Computed values

amorphous InGaZnO4 (cooled at 3 K/ps), O atom (neighbours Ga at 1.90 Å (which has 4 O), In at 2.20 Å (7 O), In at 2.21 Å (6 O), In at 2.57 Å (6 O); 3.27 Å from the defect) at an O vacancy (charge 0; the missing O was bonded to 2 Ga and 1 Zn; nearest metals Ga at 1.4 Å, Zn at 1.4 Å, Ga at 2.1 Å, Zn at 3.5 Å and Zn at 3.6 Å) by r²SCAN with a full core hole (remark: such values missed their lab check; a learned potential made the glass) → O K-edge NEXAFS onset shift referenced to the same atom without the defect -0.18 eV, E$_{centroid}$(with defect) − E$_{centroid}$(without defect) for the same atom's O K-edge absorption 0.06 eV